Calculated properties

Compound & Symmetry & Case & Functional & Remark & Result \\
\hline
trigonal O$_{2}$Ti & P3$_{1}$21 & -1% uniaxial strain along [0001] & PBE & - & mean transverse strain 0.432 % \\
hexagonal CdN$_{2}$Si & P$\bar{6}$m2 & - & r²SCAN+rVV10 & - & volume 14.1 Å³ per atom \\
SnPbZrTiO6 & Imm2 & +2.4% biaxial strain in the (001) plane & PET-OMAD-S (machine-learned potential) & - & energy relative to the unstrained cell 8.963 meV/atom; mean in-plane stress, positive in tension 4.687 GPa \\
trigonal ordered In$_{0.5}$Ga$_{0.5}$N & P3m1 & - & LDA & without LO-TO splitting & highest zone-center phonon 662 cm⁻¹ \\
cubic IrY & Pm$\bar{3}$m & on the lattice of LuIr & PBEsol & doubtful: differences from other cells or methods may come from unequal k-meshes, smearings or other settings & elastic constant C11 144.4 GPa; elastic constant C12 208.1 GPa \\
SrSnO3 & Imma & - & MACE-MPA-0 (machine-learned potential) & - & energy relative to the Pm-3m structure -40.54 meV/atom \\
In2ScAlN4 & Cm & - & PET-MAD-S 1.6 (machine-learned potential) & - & shear modulus (Hill average) 63.19 GPa; Young's modulus (Hill average) 166.7 GPa; Poisson's ratio (Hill average) 0.319; longitudinal speed of sound in a polycrystal 6.666 km/s; transverse speed of sound in a polycrystal 3.439 km/s; elastic Debye temperature 476.9 K \\
tetragonal F$_{2}$Hg & P4$_{2}$/mnm & - & PBEsol & doubtful & static dielectric constant 7.1 \\